Simulation summary

Task: estimate the RPBE//rev-vdW-DF2 result for O<sub>2</sub>(ad) → 2 O(ad) on Ir(211) (EtCp precoverage: 1.6 nm⁻²) (1.82 nm² cell) (remark: no saddle was found on the path; the clean surface's cell may differ in width).
Answer: coverage-induced shift of the proposed path's energy maximum (vs. clean surface, gas-phase reference) -0.07 eV